Simulation summary

Ca-Si codoped zincblende Al0.67Sc0.33N with 2.08% and 2.08% of the cations replaced, respectively, cell and ions relaxed to zero stress, single Al30Sc16SiCaN48 SQS cell
functional: r2SCAN+rVV10
effective coordination number of Al: 4.0
mean interatomic distance from Al to its bonded neighbors: 1.911 Å
effective coordination number of Sc: 4.0
mean interatomic distance from Sc to its bonded neighbors: 2.073 Å
effective coordination number of Ca: 4.0
mean interatomic distance from Ca to its bonded neighbors: 2.242 Å

Al0.75Sc0.25N in the NaCl (B1) structure containing 8.33% calcium and 8.33% zirconium on the metal sites, cell and ions relaxed to zero stress, single Al28Sc12Zr4Ca4N48 SQS cell
functional: r2SCAN+rVV10
effective coordination number of Al: 5.5
mean interatomic distance from Al to its bonded neighbors: 2.070 Å
effective coordination number of Sc: 5.8
mean interatomic distance from Sc to its bonded neighbors: 2.192 Å
effective coordination number of Ca: 5.8
mean interatomic distance from Ca to its bonded neighbors: 2.302 Å

Al-substituted Pbca HfO2 (antipolar orthorhombic), Al/(all cations) = 12.5%, compensating O vacancy site fraction = 3.12%, epitaxially strained to the (001) plane of the polar phase at 0% biaxial strain, in its own lowest-energy orientation, single Hf28Al4O62 SQS
functional: r2SCAN+rVV10
effective coordination number of Al: 5.2
mean interatomic distance from Al to its bonded neighbors: 1.941 Å
effective coordination number of Hf: 6.6
mean interatomic distance from Hf to its bonded neighbors: 2.127 Å
effective coordination number of O: 3.3
mean interatomic distance from O to its bonded neighbors: 2.099 Å

AlN in the NaCl (B1) structure containing 8.33% indium and 8.33% lanthanum on the metal sites, cell and ions relaxed to zero stress, single Al40In4La4N48 SQS cell
functional: r2SCAN+rVV10
effective coordination number of Al: 5.1
mean interatomic distance from Al to its bonded neighbors: 2.021 Å
effective coordination number of La: 5.8
mean interatomic distance from La to its bonded neighbors: 2.397 Å
effective coordination number of In: 5.6
mean interatomic distance from In to its bonded neighbors: 2.234 Å

polar orthorhombic (Pca21) Hf0.25Zr0.75O2 with Al on 12.5% of the cation sites and compensating vacancies on 3.12% of the O sites, stress-free, one quasi-random Zr21Hf7Al4O62 cell
functional: r2SCAN+rVV10
remark: a more distorted form of the stress-free polar phase is lower
effective coordination number of Al: 4.9
mean interatomic distance from Al to its bonded neighbors: 1.884 Å
effective coordination number of Zr: 6.4
mean interatomic distance from Zr to its bonded neighbors: 2.131 Å
effective coordination number of Hf: 6.2
mean interatomic distance from Hf to its bonded neighbors: 2.103 Å

(Ca, Hf) co-doped layered hexagonal Al0.67Sc0.33N with 4.17% Ca and 4.17% Hf on the cation sites, layers held flat, cell and ions relaxed to zero stress, single Al28Sc16Hf2Ca2N48 SQS cell
functional: r2SCAN+rVV10
effective coordination number of Al: 4.5
mean interatomic distance from Al to its bonded neighbors: 1.984 Å
effective coordination number of Sc: 4.8
mean interatomic distance from Sc to its bonded neighbors: 2.120 Å
effective coordination number of Hf: 4.9
mean interatomic distance from Hf to its bonded neighbors: 2.098 Å

Be-Ti codoped zincblende AlN with 25% and 25% of the cations replaced, respectively, cell and ions relaxed to zero stress, single Al24Be12Ti12N48 SQS cell
functional: r2SCAN+rVV10
effective coordination number of Al: 4.0
mean interatomic distance from Al to its bonded neighbors: 1.886 Å
effective coordination number of Ti: 4.0
mean interatomic distance from Ti to its bonded neighbors: 1.908 Å
effective coordination number of Be: 3.7
mean interatomic distance from Be to its bonded neighbors: 1.804 Å

rs-AlN doped with 18.8 cat.% Be and compensated by V_N on 6.25% of the N sites, cell and ions relaxed to zero stress, single Al39Be9N45 SQS cell
functional: r2SCAN+rVV10
effective coordination number of Al: 5.5
mean interatomic distance from Al to its bonded neighbors: 1.994 Å
effective coordination number of Be: 3.3
mean interatomic distance from Be to its bonded neighbors: 1.757 Å
effective coordination number of N: 5.2
mean interatomic distance from N to its bonded neighbors: 1.949 Å

Al,Ti-codoped m-Hf0.5Zr0.5O2 (P21/c), 6.25% Al and 3.12% Ti per cation site, compensating V_O on 1.56% of O sites, cell and ions relaxed to zero stress, single Zr15Hf14Al2TiO63 SQS cell
functional: r2SCAN+rVV10
effective coordination number of Al: 5.3
mean interatomic distance from Al to its bonded neighbors: 1.923 Å
effective coordination number of Hf: 6.6
mean interatomic distance from Hf to its bonded neighbors: 2.118 Å
effective coordination number of Zr: 6.5
mean interatomic distance from Zr to its bonded neighbors: 2.128 Å